DFT results

Compound, Space group, Functional, Shear modulus (Hill average) [GPa], Young's modulus (Hill average) [GPa], Highest zone-centre vibration of the computed cell [cm⁻¹], Energy relative to the P4mm order [meV/atom], Poisson's ratio (Hill average), Longitudinal speed of sound in a polycrystal [km/s]
FeCo2Ir2ZnGa2, Imma, MACE-MPA-0 (machine-learned potential), 76.73, 202.7, 233.6, 3.689, 0.321, 4.893